Computed values

crystal & symmetry & system & functional & remark & result \\
\hline
Pt2Al3 & P-3m1 & free-standing 0.49 nm diameter [2-1-10] nanowire, 5 atoms per repeat, as Al3Pt2, 300 K, current along the wire & PBEsol + non-self-consistent spin-orbit coupling on rescaled r2SCAN geometries & not checked against measurements; partly reconstructed from the ideal cut & ballistic Landauer conductance at μ − E$_{F}$ = -0.2 eV 2.99 G₀; ballistic Landauer conductance at μ − E$_{F}$ = -0.1 eV 3.00 G₀; ballistic Landauer conductance at μ − E$_{F}$ = +0.1 eV 3.00 G₀; ballistic Landauer conductance at μ − E$_{F}$ = +0.2 eV 2.94 G₀ \\
ZrN & Fm-3m & added Pd atom, having taken the site of one N, which it pushed off & r2SCAN & - & partial charge on palladium from Bader analysis -1.22 e; local magnetic moment on Pd 0 μ_B; V$_{rel}$ 25.3 Å^3; shortest palladium-nitrogen distance 2.02 angstrom; shortest palladium-zirconium distance 2.44 angstrom \\